First-principles data

We ran PBEsol on TaMoCo$_{3}$Cu (#160) and found that its formation energy per atom is -0.02 eV/atom.